DFT results

PtSSe, P at the Se position (site 3 of 4) in a sheet, 1 in 12 by HSE06 hybrid DFT (remark: doubtful: it includes the strain energy of another functional's geometry) -> energy of substitution 1.3 eV
Cu₂SiS₃ (Cmc2₁, No. 36), Ga at the Cu position, 1 in 12 by r2SCAN meta-GGA -> energy of substitution 1.8 eV
orthorhombic CaTiO3 (Pnma), Y substituting for Ca, 1 in 8 by r2SCAN+D3(BJ)-ATM -> energy of substitution -1.0 eV
Ag2GeS3 (Cm), Mg substituting for Ag, 1 in 12 by PBEsol+D3(BJ) (remark: doubtful: it includes the strain energy of another functional's geometry) -> energy of substitution -2.1 eV